Crystal & Symmetry & Case & Theory & Result & measured \\
\hline
cadmium mercury telluride (CdHg3Te4) & #115 & - & PET-MAD-S 1.6 (machine-learned potential) & frequency of the lowest Γ-point optical mode (negative values denote imaginary frequencies) 14.77 cm^-1 & - \\
Ga3AlP3As & #160 & - & PBEsol & frequency of the lowest Γ-point optical mode (negative values denote imaginary frequencies) 61.69 cm^-1 & - \\
beryllium zinc sulfide (BeZn3S4) & #115 & - & PET-OMAD-S (machine-learned potential) & frequency of the lowest Γ-point optical mode (negative values denote imaginary frequencies) 80.16 cm^-1 & - \\
zinc magnesium telluride (Zn2Mg3Te5) & #119 & - & r²SCAN & frequency of the lowest Γ-point optical mode (negative values denote imaginary frequencies) 35.23 cm^-1 & - \\
In5PAs4 & I-4m2 & - & r²SCAN & frequency of the lowest Γ-point optical mode (negative values denote imaginary frequencies) 45.22 cm^-1; orientation-averaged phonon thermal conductivity at 300 K 23.20 W m⁻¹ K⁻¹; κ_lat ⊥ c at 300 K 25.62 W m⁻¹ K⁻¹; average κL at 300 K (isotopically pure) 23.23 W m⁻¹ K⁻¹ & InAs0.8P0.2 (alloy, F-43m): thermal conductivity 0.15 W/(cm K) (polycrystal, 300 K, melt-grown) \\
Mg2C & Fm-3m & - & vdW-DF-cx & frequency of the lowest Γ-point optical mode (negative values denote imaginary frequencies) 361.4 cm^-1 & - \\
CdRb2I3Cl & #71 & on the lattice of Rb2MgI3Cl & r²SCAN & frequency of the lowest Γ-point optical mode (negative values denote imaginary frequencies) -28.00 cm^-1; one-third of the trace of the high-frequency dielectric tensor 3.421; long-wavelength index of refraction (isotropic average) 1.850 & - \\
magnesium titanium tin carbide (MgTi4SnC2) & #187 & - & PBEsol & frequency of the lowest Γ-point optical mode (negative values denote imaginary frequencies) 74.85 cm^-1; ρab (phonon-limited, 300 K) 12.93 uOhm cm; c-axis ρe-ph at 300 K 91.81 uOhm cm; electron-phonon coupling constant λ 0.166; electron mean free path at 300 K 11.31 nm & - \\
Sb2S3 & P21/c & -1.6% biaxial strain in the (010) plane & rVV10 & frequency of the lowest Γ-point optical mode (negative values denote imaginary frequencies) 24.62 cm^-1 & - \\
RbNa2YCl6 & R3 & - & r²SCAN & frequency of the lowest Γ-point optical mode (negative values denote imaginary frequencies) 49.31 cm^-1; one-third of the trace of the high-frequency dielectric tensor 2.483; long-wavelength index of refraction (isotropic average) 1.576; linear birefringence (e-ray index minus o-ray index) -0.002 & - \\
GaBr2I & #2 & - & BEEF-vdW & frequency of the lowest Γ-point optical mode (negative values denote imaginary frequencies) 22.69 cm^-1 & - \\
Zn7STe6 & #166 & - & r²SCAN & frequency of the lowest Γ-point optical mode (negative values denote imaginary frequencies) -122.1 cm^-1 & - \\